* monoclinic In2CdGa5Se6S2 (Cm), middle pair: r2SCAN+D3(BJ) closest separation of the Cd atom pair 3.837 Å
* tetragonal YScRuAg (P4mm): PBEsol second-order elastic constant C33 130.1 GPa, second-order elastic constant C44 41.74 GPa, Hill-averaged Poisson ratio 0.322, polycrystalline longitudinal elastic wave velocity vl 4.586 km s⁻¹, transverse sound velocity vt of the polycrystalline aggregate 2.352 km s⁻¹, θD from elastic constants 292.6 K